{"compound": "zircon-type HfSiO₄", "system": "lanthanum–phosphorus defect pair (LaHf–PSi), charge +1, spin 1/2, about C2v symmetry, nucleus: La with 8 O at 2.29 to 2.49 Å, part of the defect, 2.43 Å from the atom with the most spin", "method": "HSE06 hybrid DFT", "remark": "the isotropic part lacks core polarization", "eigenvalue of the ¹³⁹La hyperfine interaction tensor with the smallest absolute value [MHz]": 134, "lanthanum-139 principal hyperfine constant A2 (second largest in magnitude) [MHz]": -174, "lanthanum-139 principal hyperfine constant Azz (largest in magnitude) [MHz]": -180}
{"compound": "hexagonal La₂O₃", "space_group": "P3̄m1", "system": "aluminum–vacancy defect pair (AlLa–VO), charge +1, spin 1/2, on the O site with 6 La at a mean 2.73 Å, about Cs symmetry, nucleus: La with 6 O at 2.32 to 2.70 Å, 4.15 Å from the atom with the most spin, mean of 2 alike", "method": "HSE06 hybrid DFT", "remark": "the isotropic part lacks core polarization", "eigenvalue of the ¹³⁹La hyperfine interaction tensor with the smallest absolute value [MHz]": 93.3, "lanthanum-139 principal hyperfine constant A2 (second largest in magnitude) [MHz]": 94.5, "lanthanum-139 principal hyperfine constant Azz (largest in magnitude) [MHz]": 143}